1. Sr2SbSnP (P21/m), (010) slab, d_slab = 13.2 Å: PET-OMat-S (machine-learned potential) surface energy 0.51 J/m2
2. SrMgZn (P-6m2), (11-20) surface, 4.8 Å film: r2SCAN surface energy 0.61 J/m2
3. Fe2CoNi3 intermetallic (Cmmm), (010) slab, d_slab = 5.2 Å: r2SCAN+rVV10 surface energy 2.86 J/m2
4. HfTa4Nb5 intermetallic (P4/mmm), (101) slab, d_slab = 12.9 Å: rev-vdW-DF2 (remark: doubtful: it includes the strain energy of another functional's geometry) surface energy 2.55 J/m2
5. InAu3Sn intermetallic (Pmmn), (001) slab, d_slab = 9.8 Å: PBEsol surface energy 0.82 J/m2
6. HgZn3S4 (P3m1), (11-20) surface, 5.8 Å film: PET-OMAD-S (machine-learned potential) surface energy 0.39 J/m2
7. MgScRhPt intermetallic (F-43m), (110) slab, d_slab = 4.5 Å: PET-MAD-S 1.6 (machine-learned potential) surface energy 1.52 J/m2
8. Y3Pd2Al intermetallic (P4/mmm), (110) slab, d_slab = 7.3 Å: PBEsol surface energy 1.20 J/m2